We ran r2SCAN on Mg12AuIn3 (P4/mmm) and found that its Im ε_inter at ħω = 0.5 eV is 146, its Im ε_inter at ħω = 0.75 eV is 61, its Im ε_inter at ħω = 1 eV is 43, its Im ε_inter at ħω = 1.25 eV is 53, its Im ε_inter at ħω = 1.5 eV is 36 and its Im ε_inter at ħω = 2 eV is 13.

We ran r2SCAN on Tl2PuO2F4 (C2/m, #12) and found that its magnitude of the spin contribution to the plutonium magnetic moment in the presence of SOC is 1.53 μ_B and its net spin moment with SOC is 1.87 μB per formula unit.

When Sc2PtAlS (P4/nmm, #129) is calculated with r2SCAN, the number of 3d electrons per scandium atom in filled states is 1.8, the Sc 3d-band center vs. E_F (occupied states) is -2.80 eV, the number of 5d electrons per platinum atom in filled states is 9.0, the Pt 5d-band center vs. E_F (occupied states) is -4.04 eV, the number of 3p electrons per aluminum atom in filled states is 2.3 and the Al 3p-band center vs. E_F (occupied states) is -4.13 eV.

We ran r²SCAN+rVV10 on BaSr2Pd2 (Cmc21, #36) and found that its mean atoms-in-molecules (AIM) charge on Ba is 0.90 e, its mean atoms-in-molecules (AIM) charge on Sr is 0.95 e and its mean atoms-in-molecules (AIM) charge on Pd is -1.40 e.

We ran r2SCAN on Pd5Ge2 (C2/c, #15) and found that its real part ε_1 of the complex permittivity for 633 nm light is -3.2 and its imaginary permittivity ε″ at 633 nm is 19.

When BaAu3Zn2 (Cmcm, #63) is calculated with r2SCAN, the bare plasma frequency ω_pl is 3.75 eV, the root-mean-square Fermi velocity is 5.75 ×10⁵ m/s, the λ × ρ_0 is 22.0 ×10⁻¹⁶ Ω m², the min. plasma freq. is 3.00 eV, the largest principal value of ω_p is 4.30 eV and the ρλ product along the best axis is 17.7 ×10⁻¹⁶ Ω m².

When CuSe2Cl (P21/c) is calculated with r²SCAN+rVV10, the bulk modulus B_0 is 23 GPa.

We ran r2SCAN on Rh5Zn4Sn (P4/mmm, #123) and found that its number of 5p electrons per tin atom in filled states is 2.6 and its Sn 5p-band center vs. E_F (occupied states) is -4.94 eV.

When Ba2Hg3Pd7O14 (C2/m, #12) is calculated with r2SCAN, the Fermi-level density of states g(E_F) in the presence of SOC is 0.12 per eV per atom.

When Na2Ag2PaTe4 (C2/m, #12) is calculated with r²SCAN+rVV10, the magnitude of the spin contribution to the protactinium magnetic moment in the presence of SOC is 0.97 μ_B.

We ran r2SCAN on Y4CSe3 (Cmmm, #65) and found that its optical absorption per unit volume of a small spherical particle in water between 400 and 700 nm is 16 μm²/μm³ and its optical absorption per unit volume of a small spherical particle in water between 700 and 1350 nm is 16 μm²/μm³.

When Zr2RuZn3 (R-3m, #166) is calculated with r2SCAN, the Im ε_inter at ħω = 3 eV is 13 and the Im ε_inter at ħω = 5 eV is 6.2.